LaRuFeSi2 [I-4m2], (100) surface, 4.1 Å film by PBEsol → workfunction 4.08 eV
Nb2CoAl3, (10-10) film, about 13 Å thick (on the ordered crystal's own axes) by HSE06 → workfunction 3.95 eV
Ti2Hf3S4Se6, Ga_Ti defect (next to 1 S and 5 Se) in a sheet, substitution level 1/4 by PBEsol → workfunction 5.91 eV
Au6SrSi(10-10) surface [R-3m, No. 166], 9.7 Å slab by BEEF-vdW → workfunction 4.43 eV
In4AuNi2, (10-11)-oriented film, ca. 7 Å thick, in the ordered crystal's own setting, outermost In sites occupied by Sn by SOGGA → workfunction 4.18 eV
Fe5PtPdNi3 [Amm2], (010) surface, 5.4 Å film by SOGGA → workfunction 4.76 eV
RuB(10-10) surface [P6_3/mmc, No. 194], 9.8 Å slab by vdW-DF-C09 → workfunction 5.16 eV
Al3Sc2La(110) surface [P4/mmm, No. 123], 4.9 Å slab by HSE12s+SOC → workfunction 3.11 eV
Ti3WC4(100) surface [I4/mmm, No. 139], 4.3 Å slab by r2SCAN → workfunction 3.52 eV
In2CuAg2Au3(010) surface [Cm, No. 8], 4.5 Å slab by HSE06 → workfunction 4.62 eV
Pt3Cu4 [R3m], (11-20) surface, 5.3 Å film by HSE06 → workfunction 4.87 eV
Zn4AgBa5(101) surface [P4/mmm, No. 123], 11.8 Å slab by PBEsol → workfunction 2.78 eV
SnCuZr(010) surface [Pnma, No. 62], 4.3 Å slab by LDA → workfunction 4.28 eV
Ti6BP2(10-10) surface [P-62m, No. 189], 11.3 Å slab by HSE06 → workfunction 3.68 eV
Pt7Au2 [P-31m], (0001) surface, 6.9 Å film by TM → workfunction 5.78 eV
AlRu2Si(110) surface [P4/mmm, No. 123], 6.2 Å slab by rVV10 → workfunction 4.94 eV
LaScNi2Ga2 [P-3m1], (10-10) surface, 11.0 Å film by HSE06 → workfunction 4.26 eV
AlAg3(001) surface [C2/c, No. 15], 7.0 Å slab by HSEsol (remark: doubtful) → workfunction 4.69 eV
SnAu5Y6(010) surface [Cmmm, No. 65], 22.8 Å slab by r2SCAN → workfunction 3.42 eV
BiCuSr(11-20) surface [R3m, No. 160], 6.9 Å slab by PBEsol → workfunction 3.69 eV
Bi2Ti(101) surface [I4/mcm, No. 140], 4.5 Å slab by optB86b-vdW → workfunction 4.30 eV
La2AlSi [P21/m], (100) surface, 17.5 Å film by LDA → workfunction 3.66 eV
YAu, (100) film, about 11 Å thick by r2SCAN → workfunction 3.34 eV
AlCuPt4Co2(010) surface [Cm, No. 8], 4.1 Å slab by HSE06 → workfunction 4.63 eV